1T-TiSe2 [P-3m1], ultrathin sheet, layer count 2 by PBE+D3(BJ) -> cleaving energy 0.60 J/m^2
ZnIn2S4 [P63mc], ultrathin sheet, 1-layer slab by PBE+D3(BJ) -> cleaving energy 0.57 J/m^2
Sb2Te3 [R-3m], sheet, 2 layers by PBE+D3(BJ) -> cleaving energy 0.48 J/m^2
CdCl2 [R-3m], ultrathin sheet, layer count 3 by r2SCAN+D3(BJ) -> cleaving energy 0.20 J/m^2
3R-WS2 [R3m], sheet, 2 layers by vdW-DF-cx -> cleaving energy 0.39 J/m^2
bulk Janus 3R-MoSSe, ultrathin sheet, layer count 3 by LDA -> cleaving energy 0.38 J/m^2
3R-MoS2 [R3m], ultrathin sheet, layer count 5 by PET-MAD-S 1.6+D3(BJ) (machine-learned potential) -> cleaving energy 0.49 J/m^2
CuSbPCl [P3m1], ultrathin sheet, 1-layer slab by PBE+D3(BJ) -> cleaving energy 0.61 J/m^2
alpha-SnO [P4/nmm], sheet, 2 layers by rev-vdW-DF2 -> cleaving energy 0.42 J/m^2
ordered PtS0.5SeTe0.5 [P3m1], ultrathin sheet, 1-layer slab by PBE+D3(BJ) -> cleaving energy 0.78 J/m^2
2H-WTe2 [P63/mmc], sheet, 1 layer by rev-vdW-DF2 -> cleaving energy 0.37 J/m^2
ordered Sb2S1.5Se0.5Te [Pm], ultrathin sheet, layer count 2 by PBE+D3(BJ) (remark: doubtful) -> cleaving energy 0.39 J/m^2
rhombohedral Bi2Te3 [R-3m], sheet, 1 layer by r2SCAN+D4 -> cleaving energy 0.25 J/m^2
ordered Sn0.5Ge0.5SSe [C2/m], ultrathin sheet, 1-layer slab by PBEsol+D3(BJ) -> cleaving energy 0.54 J/m^2
GeSnSTe [Amm2], sheet, 3 layers by rev-vdW-DF2 -> cleaving energy 0.54 J/m^2
HfPt2Se6 [C2/m], ultrathin sheet, 1-layer slab by PBE+D3(BJ) -> cleaving energy 0.50 J/m^2
C [R-3m], ultrathin sheet, layer count 2 by r2SCAN+rVV10 -> cleaving energy 0.38 J/m^2
6R-PbI2 [R-3m], sheet, 1 layer by PET-OMAD-S+D3(BJ) (machine-learned potential) -> cleaving energy 0.33 J/m^2
ZrSnS2Se2 [Pm], ultrathin sheet, layer count 3 by PBE+D3(BJ) -> cleaving energy 0.37 J/m^2
TlGaSeTe [R3m], ultrathin sheet, layer count 4 by MACE-MPA-0+D3(BJ) (machine-learned potential) -> cleaving energy 0.45 J/m^2
H2NiO2 [P-3m1], sheet, 1 layer by r2SCAN+rVV10 -> cleaving energy 0.69 J/m^2
beta-HfNI, ultrathin sheet, layer count 2 by PBE+D3(BJ) -> cleaving energy 0.37 J/m^2
MoSeTe [Pnma], ultrathin sheet, layer count 2 by PET-OMat-S+D3(BJ) (machine-learned potential) -> cleaving energy 0.56 J/m^2
Ti2CO2 [I-4m2], ultrathin sheet, 1-layer slab by MACE-MPA-0+D3(BJ) (machine-learned potential) -> cleaving energy 0.97 J/m^2